DFT results

When a Sb dopant on a Si site in Zr5Si3N (P6_3/mcm) (1 out of 12) is calculated with v2-sregTM, the density of states N(E) averaged over approximately E_F ± 0.4 eV is 0.427 states/eV per atom.
When Zn substituting for Cd (site 2 of 3) in Cd5HgO6 (C2/m) (1 in 15) is calculated with HISS (remark: doubtful: the average over energy may be far from the value at the Fermi level itself, and can even change the other way), the density of states N(E) averaged over approximately E_F ± 0.4 eV is 0.004 states/eV per atom.
When Ni substituting for Ir in TiIrCoAl (F-43m) (1 in 8) is calculated with AM05, the density of states N(E) averaged over approximately E_F ± 0.4 eV is 0.605 states/eV per atom, the spin polarisation in the vicinity of the Fermi level is 21.06 %, the net spin magnetisation per cell is 6.332 μB and the largest on-site spin moment is 0.944 μB.
When a neutral Pt-on-Se antisite (site 1 of 4) in SnPt3Se8 (P-3m1) (36-atom cell) is calculated with HSE06+D3(BJ), the density of states N(E) averaged over approximately E_F ± 0.4 eV is 0.062 states/eV per atom.
We ran SCAN+rVV10 on an Y dopant on a La site in Ag3Pt2La (P6/mmm) (1 out of 6) and found that its density of states N(E) averaged over approximately E_F ± 0.4 eV is 0.324 states/eV per atom.
We ran rev-vdW-DF2 on an In dopant on a Sn site (next to 4 Au and 2 Sb) in Sn3AuSb2 (I4/mmm) (1 out of 15) and found that its density of states N(E) averaged over approximately E_F ± 0.4 eV is 0.471 states/eV per atom.
When Ni substituting for Fe in MnFeGa (I4mm) (20% Ni) is calculated with BEEF-vdW (remark: doubtful), the density of states N(E) averaged over approximately E_F ± 0.4 eV is 0.867 states/eV per atom, the spin polarisation in the vicinity of the Fermi level is 18.69 %, the net spin magnetisation per cell is 3.33 μB and the largest on-site spin moment is 1.375 μB.
When an O dopant on a N site (site 4 of 7) in Ti4Zr2HfN7 (R3m) (dopant: O, 14.3%) is calculated with WC, the density of states N(E) averaged over approximately E_F ± 0.4 eV is 0.415 states/eV per atom.
When a neutral Cu vacancy in CuZr5Sb3 (P6_3/mcm) (calculated in a cell of 36 atoms) is calculated with WC, the density of states N(E) averaged over approximately E_F ± 0.4 eV is 0.663 states/eV per atom.
When a La dopant on a Ta site (site 2 of 2) in 4H(b)-tantalum diselenide (1 out of 12) is calculated with r2SCAN+D3(BJ), the density of states N(E) averaged over approximately E_F ± 0.4 eV is 0.539 states/eV per atom.
When FeRuLaP2 (I-4m2) is calculated with vdW-DF3-opt2, the density of states N(E) averaged over approximately E_F ± 0.4 eV is 0.605 states/eV per atom.
When Hf4SbAs2P (P-6m2) is calculated with rev-vdW-DF2, the density of states N(E) averaged over approximately E_F ± 0.4 eV is 0.301 states/eV per atom.
We ran HSE on Y3Sb2Se (P-3m1) and found that its density of states N(E) averaged over approximately E_F ± 0.4 eV is 0.257 states/eV per atom.
When a neutral Fe antisite on the B site (site 1 of 3) in FeHfB4 (Cmmm) (calculated in a cell of 24 atoms) is calculated with rMS-RPBEl, the density of states N(E) averaged over approximately E_F ± 0.4 eV is 0.391 states/eV per atom.
We ran GGA-PBEsol on an Au dopant on a Co site in Al9Co2Sr (P6/mmm) (1 out of 4) and found that its density of states N(E) averaged over approximately E_F ± 0.4 eV is 0.278 states/eV per atom.
We ran r²SCAN on GaIn2Ti9N3 (P-3m1) and found that its density of states N(E) averaged over approximately E_F ± 0.4 eV is 1.076 states/eV per atom and its E_mix (ref. Ti3InN and Ti3GaN, both Pm-3m) is 3.649 meV/atom.